First-principles data

Ag4 Pd1 Y1 (space group F-43m, No. 216) by PBEsol -> lowest Γ-point phonon frequency excluding acoustic modes (imaginary reported as negative) 39.78 cm⁻¹, electron-phonon mass enhancement parameter λ 0.501, electron mean free path λ (300 K) 6.380 nm
Al1 In1 Se2 (space group Cc, No. 9) by SevenNet-l3i5 (machine-learned potential) -> formation energy per atom -0.65 eV per atom
Au1 Mg1 Sb1 (space group F-43m, No. 216) by r2SCAN -> cell parameter a 6.472 Å, theoretical density 8.404 g/cm³, average nearest-neighbor distance ⟨dNN⟩ 2.803 Å, average nearest-neighbor distance around Au (CN = 8) 2.803 Å
Fr2Ag3Au3S4 (space group P-1) by r2SCAN -> reciprocal of the direction-averaged inverse hole effective mass 0.561 m₀, arithmetic mean of the Voigt and Reuss shear moduli 6.30 GPa, Young's modulus (Voigt–Reuss–Hill average) 16.10 GPa, highest Γ-point phonon frequency of the simulation cell 345.7 cm⁻¹, ν (Hill average) 0.278, polycrystalline P-wave velocity 1.768 km s⁻¹